Calculated properties

Task: estimate the r2SCAN result for MgCu4Bi (space group F-43m).
Answer: E_form 0.01 eV/atom

Task: estimate the r2SCAN result for hexagonal Hf6FeTe2 (space group P-62m, No. 189).
Answer: mean Bader effective charge Q_B of Hf 0.89 e, mean Bader effective charge Q_B of Fe -1.97 e and mean Bader effective charge Q_B of Te -1.69 e